First-principles data

## CuGaTeS (space group Cc), (010) face
r2SCAN+rVV10 results
EA (semi-local DFT): 4.03 eV
semilocal ionization energy: 4.99 eV

## Dy3CrO6 (space group R-3), element: Cr
PBEsol+U+V results
mean Hubbard parameter U from linear-response calculations: 6.51 eV
linear-response inter-site V averaged over the ligands: 0.91 eV
d-projected weight at the valence-band maximum (VBM) within PBEsol+U+V: 8 %

## WAl31Bi16P16 (space group C2)
r2SCAN+rVV10 results
mean atomic volume: 25 Å³/atom

## CeTa2Ru3 (space group P4/mmm), (001) face
r2SCAN meta-GGA results
remark: on (001), O next to Ce, H to Ce and Ru
ΔE‡_diss(H2O*, r²SCAN): 0.10 eV
adsorption energy ΔE_ads of H2O dissociated into neighboring fragments, calculated with r2SCAN: -2.09 eV
r²SCAN transition state energy for dissociative chemisorption of H2O: -0.676 eV